We ran CCSD(T)//PBE0-D3(BJ) on the gas-phase reaction SiH3(NMe2) + HF → SiH2F(NMe2) + H2 and found that its molar enthalpy of reaction, Δ_rH_m, at 298 K is -145.2 kJ/mol. When the reaction NH2* + Si(OH)(OtBu)3 → C12H27O4Si* + NH3 (Si(OH)(OtBu)3 = tris(tert-butoxy)(hydroxy)silane) on amorphous Si3N4 with 4.3 NH2 and 4.3 NH per nm² (1.16 nm² cell, gas at 10 Pa) is calculated with transition-state theory on r2SCAN+rVV10 (remark: this method missed its lab check on sticking probabilities; a lower path may exist; crowded by its periodic images; its edge-sharing tetrahedra may be unusually reactive; one patch of a glass that a learned potential made; the slab has a lower form; with estimated vibrations), the log₁₀ of the net reaction rate per surface site (s⁻¹) at 150 °C, side reactions ignored is -3.3, the log₁₀ of the net reaction rate per surface site (s⁻¹) at 250 °C, side reactions ignored is -2.9, the log₁₀ of the net reaction rate per surface site (s⁻¹) at 350 °C, side reactions ignored is -3.2 and the log₁₀ of the net reaction rate per surface site (s⁻¹) at 450 °C, side reactions ignored is -3.3. When tetragonal ZrO2 in P42/nmc with Nb at 12.5% of the cation sites and cation vacancies at 3.12% of the cation sites for charge neutrality (stress-free, one quasi-random Zr27Nb4O64 cell) is calculated with r2SCAN+rVV10 (remark: the tetragonal cell is distorted, and is tetragonal only on average), the mass density is 5.967 g/cm³ and the effective polar phonon wavenumber is 216 cm-1. We ran r2SCAN+rVV10 on the reaction O-Ru(C5H5)* + HCOOH → O-Ru(O2CH)* + CpH (co-reactant's ligand exchange; following O-H* + RuCp2 → O-Ru(C5H5)* + CpH; the grafted Ru is bonded to one O and one OH of the surface) on α-cristobalite SiO2(101) with 4.9 single silanols per nm² (1.63 nm² cell) (remark: not checked against measurements) and found that its precursor-state adsorption energy before reaction (negative = bound) is -1.04 eV. We ran unimolecular rate theory on r2SCAN-D4//PBE0-D3(BJ) on gaseous WO2Br (10 Pa in 100 Pa of N2) (remark: the same calculation in ωB97M-V missed its lab check on main-group rates) and found that its log10 of the upper limit to the total single-step unimolecular decomposition rate in s⁻¹ at 100 °C is -44.6, its log10 of the upper limit to the total single-step unimolecular decomposition rate in s⁻¹ at 200 °C is -32.5, its log10 of the upper limit to the total single-step unimolecular decomposition rate in s⁻¹ at 300 °C is -24.7 and its log10 of the upper limit to the total single-step unimolecular decomposition rate in s⁻¹ at 400 °C is -19.3. We ran DFT-r2SCAN on orthorhombic Sn2Ni3 (r2SCAN structure, axes b < a < c) and found that its average Fermi velocity is 4.04 ×10⁵ m/s. We ran scalar-relativistic MP2 on an isolated Pb⁰–Bi⁰ atom pair (lowest electronic state found, spin-unrestricted) (remark: unlike r2SCAN's) and found that its Nα − Nβ at R = 0.9 Å is 3. We ran rev-vdW-DF2//r2SCAN+rVV10 on the etch step (*Si)(*SiH)2SiH + CF2(g) → (*Si)(*SiH)SiH-CF2-*SiH (CF2 inserting into the Si-Si chain bond) on Si(110):H (1 H per top Si) (1.25 nm² cell) (remark: not checked against measurements) and found that its adsorption energy of the pre-reaction complex (negative if exothermic) is -0.15 eV and its energy of the product state with respect to the non-interacting reactants is -1.47 eV. We ran rev-vdW-DF2 on 1,2,4-triazole adsorbed on Mo(110), with half a layer of O in threefold hollows (2×1) (coverage 0.89 per nm², intact) and found that its shortest bond length between an N atom of the adsorbate and an Mo atom of the surface is 2.27 Å. We ran ωB97M-V//ωB97X-D3(BJ) on ion-pair production in the gas phase (e + TiF2Cl2 → TiFCl2⁺ + F⁻ + e) (remark: not checked against measurements) and found that its Eth (thermochemical, 0 K) is 11.29 eV. We ran DFT-PBEsol on polar o-ZrO2 with 6.25% of the cations replaced by Ce ((111) film at +2% biaxial strain, one quasi-random Zr30Ce2O64 cell, uniform polarization reversal through the tetragonal structure) (remark: not checked against measurements; the tetragonal structure is distorted) and found that its transition-state energy for polarization switching, relative to the initial polar state is 22.5 meV per formula unit, its E_reversed − E_initial (dopants fixed in place) is -2.6 meV per formula unit and its Psp (half the switching charge along c) is 45.6 μC cm⁻². When a Si vacancy near the interface of pseudomorphic Si0.5Ge0.5 on Si(001) (0.7 Å into the Si from interface 1, at a site bonded to 1 Ge + 3 Si) is calculated with DFT-HSE06 (remark: one site in one model; the defect moves or rebonds away from this site), the M_tot (spin) for charge state -1 is 1 μ_B, the shortest Si-Si distance across the vacancy in charge state -1 is 2.38 Å and the largest local magnetic moment by Hirshfeld analysis, on Ge, charge state -1 is 0.21 μ_B.